DFT results

Calculations on monoclinic Ba2SO (space group Cc, monoclinic) with DFT (PBEsol) (remark: doubtful: two programs disagree under PBEsol) yield an E − E(Pnnm ordering) of -9.771 meV per atom.